Computed values

| Compound | System | Method | Remark | Result |
|---|---|---|---|---|
| two-atom system of uncharged B and Y in free space | lowest electronic state found, relative to the separate atoms | scalar-relativistic ωB97M-V | not checked against measurements | potential energy of interaction with the atoms 1.5 Å apart 2.882 eV; potential energy of interaction with the atoms 1.6 Å apart 1.329 eV; potential energy of interaction with the atoms 1.8 Å apart -0.333 eV; potential energy of interaction with the atoms 2 Å apart -1.596 eV |
| gaseous MgBr | name: magnesium monobromide | ωB97X-D3(BJ) | - | stockholder (Hirshfeld) charge on Mg 0.37 e; stockholder (Hirshfeld) charge on Br -0.37 e; unpaired spin population on magnesium from Hirshfeld analysis 0.92; unpaired spin population on bromine from Hirshfeld analysis 0.08 |